Calculated properties

* monoclinic LaYSc₂Au₄Al₄ [C2/m]: GGA-PBEsol density of states within about 0.4 eV of the Fermi level 0.593 states/eV per atom, shear modulus (Hill average) 52.07 GPa, Young's modulus (Hill average) 132.6 GPa, Poisson's ratio (Hill average) 0.274, longitudinal speed of sound in a polycrystal 4.475 km/s, transverse speed of sound in a polycrystal 2.498 km/s
* 3R-NbS₂: r²SCAN density of states within about 0.4 eV of the Fermi level 0.695 states/eV per atom
* monoclinic Nb₄TaTi₃Si₄ [C2/m]: r²SCAN density of states within about 0.4 eV of the Fermi level 0.566 states/eV per atom, highest zone-centre vibration of the computed cell 423.3 cm⁻¹
* orthorhombic Zr₂Al [Amm2]: HISS density of states within about 0.4 eV of the Fermi level 0.461 states/eV per atom